Ba8RhPt2Zn (P2/m) by r²SCAN → Zn quadrupolar coupling magnitude 3.13 MHz, highest-frequency Zn NQR line 0.837 MHz
Sc2AuZn (Pmmn) by r²SCAN → Au quadrupolar coupling magnitude 134 MHz, highest-frequency Au NQR line 69.3 MHz
Co2Ni5Ir (Immm) by r²SCAN → Ir quadrupolar coupling magnitude 204 MHz, highest-frequency Ir NQR line 118 MHz
SrIrPdSi2 (I-4m2) by r²SCAN → Ir quadrupolar coupling magnitude 231 MHz, highest-frequency Ir NQR line 115 MHz